First-principles data

Q: What does HSE06+BSE give for rubidium hexafluorohafnate (space group Fm-3m)?
A: The binding energy E_bind of the lowest momentum-direct exciton is 2.942 eV, the E_opt (first bright exciton) is 6.402 eV and the n_BSE(589 nm) is 1.476.